The band of the symmetric C-H stretch of CH3 bonded to Si (2 modes per cell) at the reacting site after the step SiMe3* → SiMe2* + Me* (earlier: SiMe3(NMe2) dissociates at its bond to NMe2) on pristine Ir(111) slab (computational cell 1.0 nm² in area) was studied in rev-vdW-DF2 (remark: such values missed their lab check in r2SCAN+rVV10; the product may have lower forms), where its intensity-weighted mean harmonic frequency equals 2896 cm⁻¹.
Within DFT (r2SCAN), Ni in an interstitial position (Ni$_\text{i}$) in hexagonal Hf (space group P6$_3$/mmc) is found to have a magnetic moment on the Ni atom of 0 Bohr magnetons, a V$_{rel}$ of 15.8 Å3 and a minimum Ni-Hf distance of 2.35 Å.
Within DFT (r2SCAN), a periodically ordered alloy containing 1 S_Mo per 16 Mo lattice sites in Mo (space group Im-3m) (neutral Mo$_{15}$S supercell, space group P4mm, uniaxial tension along [100], all other stress components relaxed) (remark: the cell distorts with no load, and only one orientation of that was followed) is found to have a true stress at 1% elongation of 2.98 GPa, a true stress at 2.5% elongation of 7.18 GPa, a true stress at 5% elongation of 13.3 GPa, a true stress at 7.5% elongation of 17.7 GPa, a true stress at 10% elongation of 20.0 GPa and a true stress at 12.5% elongation of 20.8 GPa.
the third intermediate in the aqueous cleavage of the In-O bond of In(OH)2(H2O)-OSi(OH)3 (a cluster model of a silicate of In) by HF2⁻ (3 further explicit waters, etchant at 1 mol/L, a path on which the metal first binds the new group; at this point: with the bond whole and a new group other than water on the metal) was studied in B3LYP-D4/C-PCM, where its internuclear distance of the scissile In–O bond to the leaving group equals 2.327 Å.